Simulation summary

| Formula | Symmetry | Theory | Remark | Result | observed |
|---|---|---|---|---|---|
| Ti<sub>3</sub>Co<sub>2</sub>Al<sub>3</sub> | #189 | PET-OMat-S (machine-learned potential) | - | elastic constant C<sub>44</sub> 72.78 GPa; ν<sub>H</sub> 0.277; longitudinal sound speed in the polycrystalline material 6.718 km s⁻¹; isotropic aggregate V<sub>S</sub> 3.729 km s⁻¹; θ<sub>D</sub> from elastic constants 504.9 K | - |
| CrNi<sub>5</sub> | #189 | r²SCAN | doubtful | elastic constant C<sub>44</sub> 69.35 GPa; ν<sub>H</sub> 0.310; longitudinal sound speed in the polycrystalline material 6.028 km s⁻¹; isotropic aggregate V<sub>S</sub> 3.166 km s⁻¹; θ<sub>D</sub> from elastic constants 475.4 K | - |
| IrAu<sub>8</sub> | #139 | PET-OMAD-S (machine-learned potential) | - | elastic constant C<sub>44</sub> 38.46 GPa; ν<sub>H</sub> 0.428 | - |
| Co<sub>7</sub>Ag<sub>5</sub>Cu<sub>2</sub> | #156 | SevenNet-l3i5 (machine-learned potential) | - | elastic constant C<sub>44</sub> 31.11 GPa; ν<sub>H</sub> 0.370 | - |
| ScCuS<sub>2</sub> | #156 | HSE06 | - | elastic constant C<sub>44</sub> 27.86 GPa; ν<sub>H</sub> 0.304; longitudinal sound speed in the polycrystalline material 5.855 km s⁻¹; isotropic aggregate V<sub>S</sub> 3.107 km s⁻¹; θ<sub>D</sub> from elastic constants 391.5 K | - |
| Hg<sub>2</sub>Zn<sub>3</sub>Se<sub>4</sub>Te | #160 | MACE-MPA-0+D3(BJ) (machine-learned potential) | - | elastic constant C<sub>44</sub> 11.83 GPa; ν<sub>H</sub> 0.366; longitudinal sound speed in the polycrystalline material 3.339 km s⁻¹; isotropic aggregate V<sub>S</sub> 1.535 km s⁻¹; θ<sub>D</sub> from elastic constants 172.6 K | - |
| CoCuIn<sub>3</sub> | #156 | SevenNet-0 (machine-learned potential) | - | elastic constant C<sub>44</sub> 20.68 GPa; ν<sub>H</sub> 0.401; longitudinal sound speed in the polycrystalline material 3.779 km s⁻¹; isotropic aggregate V<sub>S</sub> 1.538 km s⁻¹; θ<sub>D</sub> from elastic constants 195.6 K | - |
| CoGaGe | #129 | SevenNet-0 (machine-learned potential) | - | elastic constant C<sub>44</sub> 32.78 GPa; ν<sub>H</sub> 0.376; longitudinal sound speed in the polycrystalline material 4.688 km s⁻¹; isotropic aggregate V<sub>S</sub> 2.089 km s⁻¹; θ<sub>D</sub> from elastic constants 287.1 K | - |
| BaCuBi | P-6m2 | PET-MAD-S 1.6 (machine-learned potential) | - | elastic constant C<sub>44</sub> 24.77 GPa; ν<sub>H</sub> 0.247; longitudinal sound speed in the polycrystalline material 3.357 km s⁻¹; isotropic aggregate V<sub>S</sub> 1.946 km s⁻¹; θ<sub>D</sub> from elastic constants 205.2 K | - |
| Sc<sub>4</sub>RuZnGa<sub>2</sub> | #166 | PET-OMat-S (machine-learned potential) | - | elastic constant C<sub>44</sub> 38.63 GPa; ν<sub>H</sub> 0.286; longitudinal sound speed in the polycrystalline material 5.293 km s⁻¹; isotropic aggregate V<sub>S</sub> 2.897 km s⁻¹; θ<sub>D</sub> from elastic constants 365.7 K | - |
| Ti<sub>2</sub>NbRu<sub>6</sub>Al<sub>3</sub> | #164 | PET-MAD-S 1.6 (machine-learned potential) | - | elastic constant C<sub>44</sub> 117.0 GPa; ν<sub>H</sub> 0.271; longitudinal sound speed in the polycrystalline material 6.345 km s⁻¹; isotropic aggregate V<sub>S</sub> 3.557 km s⁻¹; θ<sub>D</sub> from elastic constants 487.8 K | - |
| Ca4RhAg3 | R-3m | PET-OMAD-S (machine-learned potential) | - | elastic constant C<sub>44</sub> 18.52 GPa; ν<sub>H</sub> 0.311; longitudinal sound speed in the polycrystalline material 3.770 km s⁻¹; isotropic aggregate V<sub>S</sub> 1.976 km s⁻¹; θ<sub>D</sub> from elastic constants 232.5 K | - |
| Ta3V3Rh2 | R32 | MACE-MPA-0 (machine-learned potential) | - | elastic constant C<sub>44</sub> 87.72 GPa; ν<sub>H</sub> 0.330; longitudinal sound speed in the polycrystalline material 5.224 km s⁻¹; isotropic aggregate V<sub>S</sub> 2.632 km s⁻¹; θ<sub>D</sub> from elastic constants 353.0 K | - |
| Zn<sub>2</sub>In<sub>3</sub> | #127 | PET-OMat-S (machine-learned potential) | - | elastic constant C<sub>44</sub> 0.36 GPa; ν<sub>H</sub> 0.473 | - |
| CoAl<sub>5</sub> | #164 | MACE-MPA-0 (machine-learned potential) | - | elastic constant C<sub>44</sub> 32.91 GPa; ν<sub>H</sub> 0.333; longitudinal sound speed in the polycrystalline material 6.171 km s⁻¹; isotropic aggregate V<sub>S</sub> 3.086 km s⁻¹; θ<sub>D</sub> from elastic constants 418.4 K | - |
| Hf<sub>4</sub>FePt | #124 | PET-OMat-S (machine-learned potential) | - | elastic constant C<sub>44</sub> 28.03 GPa; ν<sub>H</sub> 0.392; longitudinal sound speed in the polycrystalline material 3.587 km s⁻¹; isotropic aggregate V<sub>S</sub> 1.511 km s⁻¹; θ<sub>D</sub> from elastic constants 190.4 K | - |
| Mg4Zn3O7 | R3m | MACE-MPA-0 (machine-learned potential) | - | elastic constant C<sub>44</sub> 66.27 GPa; ν<sub>H</sub> 0.283 | - |
| CaLa<sub>2</sub>Ag<sub>6</sub> | #191 | PET-OMat-S (machine-learned potential) | - | elastic constant C<sub>44</sub> 15.45 GPa; ν<sub>H</sub> 0.367; longitudinal sound speed in the polycrystalline material 3.000 km s⁻¹; isotropic aggregate V<sub>S</sub> 1.373 km s⁻¹; θ<sub>D</sub> from elastic constants 157.9 K | - |
| Sr<sub>4</sub>CaO<sub>5</sub> | #87 | MACE-MPA-0+D3(BJ) (machine-learned potential) | - | elastic constant C<sub>44</sub> 57.73 GPa; ν<sub>H</sub> 0.223; longitudinal sound speed in the polycrystalline material 6.114 km s⁻¹; isotropic aggregate V<sub>S</sub> 3.650 km s⁻¹; θ<sub>D</sub> from elastic constants 473.1 K | - |
| CdZn<sub>5</sub>Se<sub>4</sub>Te<sub>2</sub> | #157 | SevenNet-l3i5 (machine-learned potential) | - | elastic constant C<sub>44</sub> 15.39 GPa; ν<sub>H</sub> 0.337; longitudinal sound speed in the polycrystalline material 3.757 km s⁻¹; isotropic aggregate V<sub>S</sub> 1.864 km s⁻¹; θ<sub>D</sub> from elastic constants 208.6 K | - |
| chalcopyrite zinc tin arsenide | - | SOGGA11 | - | elastic constant C<sub>44</sub> 33.92 GPa; ν<sub>H</sub> 0.322; longitudinal sound speed in the polycrystalline material 4.173 km s⁻¹; isotropic aggregate V<sub>S</sub> 2.138 km s⁻¹; θ<sub>D</sub> from elastic constants 242.3 K | transverse speed of sound = 2.49 km/s, Debye temperature = 271.1 K (low-temperature limit) |
| ZrCu2Sn | P63/mmc | MACE-MPA-0 (machine-learned potential) | - | elastic constant C<sub>44</sub> 50.61 GPa; ν<sub>H</sub> 0.365; longitudinal sound speed in the polycrystalline material 4.662 km s⁻¹; isotropic aggregate V<sub>S</sub> 2.152 km s⁻¹; θ<sub>D</sub> from elastic constants 280.5 K | - |
| Hf<sub>2</sub>Mo<sub>2</sub>C<sub>3</sub>Si | #156 | PET-OMat-S (machine-learned potential) | - | elastic constant C<sub>44</sub> 163.3 GPa; ν<sub>H</sub> 0.259 | - |
| LiBeAs | #186 | MACE-MPA-0 (machine-learned potential) | - | elastic constant C<sub>44</sub> 50.59 GPa; ν<sub>H</sub> 0.260; longitudinal sound speed in the polycrystalline material 6.178 km s⁻¹; isotropic aggregate V<sub>S</sub> 3.521 km s⁻¹; θ<sub>D</sub> from elastic constants 484.9 K | - |
| Ga<sub>2</sub>Se<sub>2</sub>Te | #109 | SG4 | - | elastic constant C<sub>44</sub> 17.53 GPa; ν<sub>H</sub> 0.209; longitudinal sound speed in the polycrystalline material 2.946 km s⁻¹; isotropic aggregate V<sub>S</sub> 1.787 km s⁻¹; θ<sub>D</sub> from elastic constants 193.7 K | - |
| Ta<sub>8</sub>Co | #139 | EAM (force field) | - | elastic constant C<sub>44</sub> 85.68 GPa; ν<sub>H</sub> 0.353; longitudinal sound speed in the polycrystalline material 3.950 km s⁻¹; isotropic aggregate V<sub>S</sub> 1.881 km s⁻¹; θ<sub>D</sub> from elastic constants 243.6 K | - |
| La8As5S3 | R-3m | MACE-MPA-0 (machine-learned potential) | - | elastic constant C<sub>44</sub> 53.41 GPa; ν<sub>H</sub> 0.255; longitudinal sound speed in the polycrystalline material 4.600 km s⁻¹; isotropic aggregate V<sub>S</sub> 2.637 km s⁻¹; θ<sub>D</sub> from elastic constants 287.1 K | - |
| Ta5Mo | P-3m1 | PET-OMat-S (machine-learned potential) | - | elastic constant C<sub>44</sub> 46.19 GPa; ν<sub>H</sub> 0.405; longitudinal sound speed in the polycrystalline material 3.975 km s⁻¹; isotropic aggregate V<sub>S</sub> 1.586 km s⁻¹; θ<sub>D</sub> from elastic constants 204.8 K | - |
| GaAl4P2As3 | I-4m2 | PET-MAD-S 1.6 (machine-learned potential) | - | elastic constant C<sub>44</sub> 55.89 GPa; ν<sub>H</sub> 0.250; hardness (Vickers, empirical estimate) 6.495 GPa; longitudinal sound speed in the polycrystalline material 6.051 km s⁻¹; isotropic aggregate V<sub>S</sub> 3.494 km s⁻¹; θ<sub>D</sub> from elastic constants 412.9 K | - |
| SrAg<sub>2</sub>Zn | #166 | PET-OMat-S (machine-learned potential) | - | elastic constant C<sub>44</sub> 12.62 GPa; ν<sub>H</sub> 0.313; longitudinal sound speed in the polycrystalline material 3.211 km s⁻¹; isotropic aggregate V<sub>S</sub> 1.675 km s⁻¹; θ<sub>D</sub> from elastic constants 191.2 K | - |
| zinc-blende MnSe | F-43m | PBEsol | - | elastic constant C<sub>44</sub> 17.16 GPa; largest atomic spin magnetic moment 4.289 μB; ν<sub>H</sub> 0.365; longitudinal sound speed in the polycrystalline material 3.513 km s⁻¹; isotropic aggregate V<sub>S</sub> 1.621 km s⁻¹; θ<sub>D</sub> from elastic constants 187.0 K | MnSe (cubic, Fm-3m): Debye temperature = 360 K |
| Co<sub>2</sub>AgAl | #156 | PET-OMat-S (machine-learned potential) | - | elastic constant C<sub>44</sub> 49.33 GPa; ν<sub>H</sub> 0.342; longitudinal sound speed in the polycrystalline material 5.119 km s⁻¹; isotropic aggregate V<sub>S</sub> 2.507 km s⁻¹; θ<sub>D</sub> from elastic constants 351.0 K | - |